Calculated properties

BAl3P3As (Pm) | PBEsol (remark: without LO-TO splitting) | ω_max(Γ): 622 1/cm
CuPS3 (P42/mnm) | r2SCAN+D4 (remark: without LO-TO splitting) | ω_max(Γ): 575 1/cm